DFT results

1. monoclinic As1 In2 Sb1 [#12], (100) facet, d_slab = 13.5 Å: HSE06 work function 4.09 eV
2. tetragonal Ag1 Au4 Mn1 [#123], (101) facet, d_slab = 12.5 Å: vdW-DF-C09 (remark: not the ground state; doubtful) spin polarisation near the Fermi level -21.21 %
3. hexagonal Ge1 Ni3 Si1 [#187]: PBEsol lowest optical phonon at the zone centre (negative if imaginary) 133.8 cm⁻¹
4. Ru2CoNi2Al5 [P4/mmm], (110) surface, 4.2 Å film: PBEsol (remark: doubtful) net moment 0.01 μB per atom
5. MgZr4Se8 [C2/m], S substituting for Se (site 1 of 3), 1 in 16: vdW-DF-C09 (remark: doubtful: it includes the strain energy of another functional's geometry) substitution energy -0.65 eV
6. orthorhombic Ge1 O4 Si1 [#65], (010) facet, d_slab = 12.3 Å: PBEsol+D3(BJ) electron affinity 5.60 eV
7. tetragonal Ir1 Rh2 V1 [#123], neutral Va_V center, supercell of 32 atoms: MVS density of states within about 0.4 eV of the Fermi level 0.770 states/eV per atom
8. cubic Al1 Pt7 [#225], neutral Va_Pt center (next to 12 Pt), supercell of 32 atoms: rSCAN density of states within about 0.4 eV of the Fermi level 0.995 states/eV per atom
9. rhombohedral Mo3 Nb2 [#166], neutral Va_Nb center, supercell of 35 atoms: r2SCAN density of states within about 0.4 eV of the Fermi level 0.660 states/eV per atom
10. LaZrNi2Ge2 [P-3m1], neutral Ni-on-La antisite, 24-atom cell, from the pure elements: HSE06 (remark: doubtful: it includes the strain energy of another functional's geometry) defect formation energy 4.07 eV
11. orthorhombic Al6 Fe1 [#63], Sn_Al center (site 1 of 3), substituted fraction x = 1/24: LDA (remark: doubtful: it includes the strain energy of another functional's geometry) substitution energy 0.98 eV
12. tetragonal Ca1 La4 Y1 [#123], (101) facet, d_slab = 10.7 Å: r2SCAN density of states within about 0.2 eV of the Fermi level 1.475 states/eV per atom
13. tetragonal Cr2 Ta5 V1 [#139]: r2SCAN volume 15.8 Å³ per atom
14. monoclinic Al2 Ga2 N1 P3 [#8], (010) facet, d_slab = 7.3 Å: PBEsol electron affinity 4.05 eV
15. tetragonal Ir1 Nb3 Pt2 [#123]: PET-OMAD-S (machine-learned potential) lowest optical phonon at the zone centre (negative if imaginary) 71.21 cm⁻¹
16. Ti2TaW2Mo4 [C2/m]: LDA density of states within about 0.2 eV of the Fermi level 0.733 states/eV per atom
17. tetragonal Ga1 Hf1 V1 [#129], (100) facet, d_slab = 7.4 Å: HISS computed band gap 0.00 eV
18. tetragonal Al1 Cu1 Fe1 [#129]: HSE06 (remark: doubtful: it includes the strain energy of another functional's geometry) energy of formation -0.18 eV per atom
19. trigonal S1 Zr2 [#164]: HSE06 density of states within about 0.4 eV of the Fermi level 0.335 states/eV per atom
20. Hf4AuS8 [F-43m], (001) surface, 10.4 Å film: HSE06 work function 4.55 eV
21. BaMg6Sn2 [P4/mmm], Al substituting for Mg (14-fold site), 1 in 24: HSE06 density of states within about 0.4 eV of the Fermi level 0.291 states/eV per atom
22. monoclinic Ru1 Si2 Sr1 [#11], (010) facet, d_slab = 8.1 Å: HSE12s (remark: doubtful: it includes the strain energy of another functional's geometry) surface energy 1.24 J/m²
23. tetragonal Be1 Hg1 S2 [#122], (110) facet, d_slab = 3.8 Å: MACE-MPA-0+D3(BJ) (machine-learned potential) surface energy 0.57 J/m²
24. TaPd2Au [Fmmm]: LDA density of states within about 0.4 eV of the Fermi level 0.581 states/eV per atom
25. monoclinic Ca1 O8 Sr2 V2 [#8]: PBEsol (remark: doubtful) mean electron mass 2.15 electron masses
26. rhombohedral Cu2 Ga1 Rh1 Sc4 [#166], (10-10) facet, d_slab = 6.6 Å: r2SCAN work function 3.47 eV
27. hexagonal Am1 Cl3 [#176], (0001) facet, d_slab = 6.2 Å: r2SCAN ionization potential 6.35 eV
28. 21R-SiC [#160]: SOGGA11 energy of formation -0.38 eV per atom [experiment: SiC (phase not stated): formation enthalpy -65.3 kJ/mol (298 K)]
29. V2MoB4 [Immm], (100) surface, 6.0 Å film: r2SCAN density of states within about 0.2 eV of the Fermi level 0.494 states/eV per atom
30. orthorhombic Cd1 Pb3 S4 [#44]: r2SCAN energy of formation -0.64 eV per atom
31. monoclinic Ga1 Mg3 Zn8 [#8], neutral Va_Zn center (site 2 of 4), 36-atom cell, chemical potentials of the pure elements: PBEsol defect formation energy 0.44 eV
32. rhombohedral As1 Cu1 Ge1 S1 [#160], P_As center, 6.25% P doping: LDA density of states within about 0.4 eV of the Fermi level 0.112 states/eV per atom